First-principles data

Calculations on La2Ir2Te (No. 194) with r2SCAN+rVV10 yield an Im ε_inter at ħω = 0.5 eV of 0.43, an Im ε_inter at ħω = 0.75 eV of 5.8, an Im ε_inter at ħω = 1 eV of 16, an Im ε_inter at ħω = 1.25 eV of 20, an Im ε_inter at ħω = 1.5 eV of 18 and an Im ε_inter at ħω = 2 eV of 19.
Calculations on HfNb3V8 (No. 156) with r²SCAN yield an Im ε_inter at ħω = 3 eV of 20 and an Im ε_inter at ħω = 5 eV of 11.
Calculations on Pd2RhSe6 (No. 12) with r2SCAN+rVV10 yield an Im ε_inter at ħω = 0.5 eV of 19, an Im ε_inter at ħω = 0.75 eV of 22, an Im ε_inter at ħω = 1 eV of 21, an Im ε_inter at ħω = 1.25 eV of 25, an Im ε_inter at ħω = 1.5 eV of 24 and an Im ε_inter at ħω = 2 eV of 21.
With r²SCAN, we obtain for Sr2AuGe3 (Fmmm) an Im ε_inter at ħω = 0.5 eV of 24, an Im ε_inter at ħω = 0.75 eV of 31, an Im ε_inter at ħω = 1 eV of 20, an Im ε_inter at ħω = 1.25 eV of 15, an Im ε_inter at ħω = 1.5 eV of 12 and an Im ε_inter at ħω = 2 eV of 17.
Calculations on CaYPt4 (No. 216) with r²SCAN yield an Im ε_inter at ħω = 3 eV of 13 and an Im ε_inter at ħω = 5 eV of 5.5.
With r²SCAN, we obtain for SrGa (No. 62) an Im ε_inter at ħω = 0.5 eV of 33, an Im ε_inter at ħω = 0.75 eV of 17, an Im ε_inter at ħω = 1 eV of 15, an Im ε_inter at ħω = 1.25 eV of 17, an Im ε_inter at ħω = 1.5 eV of 17 and an Im ε_inter at ħω = 2 eV of 15.
Calculations on LaPt3Ga2 (No. 191) with r²SCAN yield an Im ε_inter at ħω = 0.5 eV of 38, an Im ε_inter at ħω = 0.75 eV of 43, an Im ε_inter at ħω = 1 eV of 29, an Im ε_inter at ħω = 1.25 eV of 19, an Im ε_inter at ħω = 1.5 eV of 12 and an Im ε_inter at ħω = 2 eV of 12.
With r²SCAN, we obtain for MgAg3Zn (No. 15) an Im ε_inter at ħω = 0.5 eV of 80, an Im ε_inter at ħω = 0.75 eV of 37, an Im ε_inter at ħω = 1 eV of 21, an Im ε_inter at ħω = 1.25 eV of 11, an Im ε_inter at ħω = 1.5 eV of 7.0 and an Im ε_inter at ħω = 2 eV of 5.9.
With r²SCAN, we obtain for YThPt6 (No. 123) an Im ε_inter at ħω = 0.5 eV of 12, an Im ε_inter at ħω = 0.75 eV of 6.5, an Im ε_inter at ħω = 1 eV of 3.3, an Im ε_inter at ħω = 1.25 eV of 3.1, an Im ε_inter at ħω = 1.5 eV of 6.8 and an Im ε_inter at ħω = 2 eV of 27.
Calculations on Sc3Cu8 (No. 12) with r²SCAN yield an Im ε_inter at ħω = 0.5 eV of 53, an Im ε_inter at ħω = 0.75 eV of 42, an Im ε_inter at ħω = 1 eV of 41, an Im ε_inter at ħω = 1.25 eV of 26, an Im ε_inter at ħω = 1.5 eV of 20 and an Im ε_inter at ħω = 2 eV of 14.
With r²SCAN, we obtain for Sr4Au2O (No. 139) an Im ε_inter at ħω = 0.5 eV of 37, an Im ε_inter at ħω = 0.75 eV of 23, an Im ε_inter at ħω = 1 eV of 21, an Im ε_inter at ħω = 1.25 eV of 25, an Im ε_inter at ħω = 1.5 eV of 12 and an Im ε_inter at ħω = 2 eV of 4.7.
With r²SCAN, we obtain for Pt12Ga3Sb (No. 123) an Im ε_inter at ħω = 0.5 eV of 24, an Im ε_inter at ħω = 0.75 eV of 17, an Im ε_inter at ħω = 1 eV of 21, an Im ε_inter at ħω = 1.25 eV of 29, an Im ε_inter at ħω = 1.5 eV of 35 and an Im ε_inter at ħω = 2 eV of 40.
With r²SCAN, we obtain for Y2Pt4InGe3 (P-4m2) an Im ε_inter at ħω = 0.5 eV of 54, an Im ε_inter at ħω = 0.75 eV of 25, an Im ε_inter at ħω = 1 eV of 24, an Im ε_inter at ħω = 1.25 eV of 18, an Im ε_inter at ħω = 1.5 eV of 15 and an Im ε_inter at ħω = 2 eV of 13.
Calculations on La6Ge2BiSe3 (No. 12) with r2SCAN+rVV10 yield an Im ε_inter at ħω = 3 eV of 8.6 and an Im ε_inter at ħω = 5 eV of 8.2.
With r²SCAN, we obtain for Ca2MgAg4Ga3 (P-4m2) an Im ε_inter at ħω = 3 eV of 5.7 and an Im ε_inter at ħω = 5 eV of 4.2.
With r²SCAN, we obtain for Mn2FeCuN (No. 123) an Im ε_inter at ħω = 3 eV of 13 and an Im ε_inter at ħω = 5 eV of 8.5.
With r²SCAN, we obtain for Ru2AlP (No. 123) an Im ε_inter at ħω = 0.5 eV of 21, an Im ε_inter at ħω = 0.75 eV of 11, an Im ε_inter at ħω = 1 eV of 8.1, an Im ε_inter at ħω = 1.25 eV of 7.5, an Im ε_inter at ħω = 1.5 eV of 8.4 and an Im ε_inter at ħω = 2 eV of 11.
Calculations on Mg2ScTa3N6 (No. 12) with r²SCAN yield an Im ε_inter at ħω = 3 eV of 6.7 and an Im ε_inter at ħω = 5 eV of 2.8.
With r²SCAN, we obtain for Ti2TaGaC2 (P63/mmc) an Im ε_inter at ħω = 3 eV of 14 and an Im ε_inter at ħω = 5 eV of 13.
Calculations on Ra2CaRuO6 (No. 225) with r²SCAN yield an Im ε_inter at ħω = 0.5 eV of 0.76, an Im ε_inter at ħω = 0.75 eV of 0.11, an Im ε_inter at ħω = 1 eV of 1.6, an Im ε_inter at ħω = 1.25 eV of 6.4, an Im ε_inter at ħω = 1.5 eV of 2.7 and an Im ε_inter at ħω = 2 eV of 3.9.
Calculations on Cs2InSbI6 (No. 148) with r2SCAN+rVV10 yield an Im ε_inter at ħω = 0.5 eV of 3.9, an Im ε_inter at ħω = 0.75 eV of 4.6, an Im ε_inter at ħω = 1 eV of 9.4, an Im ε_inter at ħω = 1.25 eV of 11, an Im ε_inter at ħω = 1.5 eV of 11 and an Im ε_inter at ħω = 2 eV of 8.8.
With r²SCAN, we obtain for Mg2AgSn (P21/m) an Im ε_inter at ħω = 0.5 eV of 68, an Im ε_inter at ħω = 0.75 eV of 52, an Im ε_inter at ħω = 1 eV of 34, an Im ε_inter at ħω = 1.25 eV of 25, an Im ε_inter at ħω = 1.5 eV of 23 and an Im ε_inter at ħω = 2 eV of 23.
With r²SCAN, we obtain for MgTiZn6 (P4/mmm) an Im ε_inter at ħω = 3 eV of 25 and an Im ε_inter at ħω = 5 eV of 5.0.
Calculations on U2IrC2 (No. 139) with r²SCAN yield an Im ε_inter at ħω = 0.5 eV of 44, an Im ε_inter at ħω = 0.75 eV of 42, an Im ε_inter at ħω = 1 eV of 40, an Im ε_inter at ħω = 1.25 eV of 40, an Im ε_inter at ħω = 1.5 eV of 25 and an Im ε_inter at ħω = 2 eV of 20.
With r²SCAN, we obtain for Sc6Pt5Sn (No. 10) an Im ε_inter at ħω = 3 eV of 6.8 and an Im ε_inter at ħω = 5 eV of 15.
Calculations on HoAlGe (No. 63) with r²SCAN yield an Im ε_inter at ħω = 0.5 eV of 21, an Im ε_inter at ħω = 0.75 eV of 21, an Im ε_inter at ħω = 1 eV of 29, an Im ε_inter at ħω = 1.25 eV of 25, an Im ε_inter at ħω = 1.5 eV of 21 and an Im ε_inter at ħω = 2 eV of 23.
With r²SCAN, we obtain for TiCoAl2 (P4/mmm) an Im ε_inter at ħω = 0.5 eV of 75, an Im ε_inter at ħω = 0.75 eV of 38, an Im ε_inter at ħω = 1 eV of 29, an Im ε_inter at ħω = 1.25 eV of 24, an Im ε_inter at ħω = 1.5 eV of 21 and an Im ε_inter at ħω = 2 eV of 16.
With r²SCAN, we obtain for VMoZn4 (F-43m) an Im ε_inter at ħω = 0.5 eV of 6.1, an Im ε_inter at ħω = 0.75 eV of 24, an Im ε_inter at ħω = 1 eV of 15, an Im ε_inter at ħω = 1.25 eV of 20, an Im ε_inter at ħω = 1.5 eV of 20 and an Im ε_inter at ħω = 2 eV of 28.
Calculations on TaNi9Ge2 (No. 123) with r²SCAN yield an Im ε_inter at ħω = 0.5 eV of 23, an Im ε_inter at ħω = 0.75 eV of 47, an Im ε_inter at ħω = 1 eV of 54, an Im ε_inter at ħω = 1.25 eV of 59, an Im ε_inter at ħω = 1.5 eV of 55 and an Im ε_inter at ħω = 2 eV of 25.
With r²SCAN, we obtain for CaPd2SbH (No. 63) an Im ε_inter at ħω = 3 eV of 9.1 and an Im ε_inter at ħω = 5 eV of 5.2.
With r²SCAN, we obtain for Ca3Ga4Ge2 (No. 189) an Im ε_inter at ħω = 0.5 eV of 32, an Im ε_inter at ħω = 0.75 eV of 24, an Im ε_inter at ħω = 1 eV of 25, an Im ε_inter at ħω = 1.25 eV of 28, an Im ε_inter at ħω = 1.5 eV of 37 and an Im ε_inter at ħω = 2 eV of 33.
Calculations on SrIrGe (No. 187) with r²SCAN yield an Im ε_inter at ħω = 3 eV of 9.3 and an Im ε_inter at ħω = 5 eV of 4.0.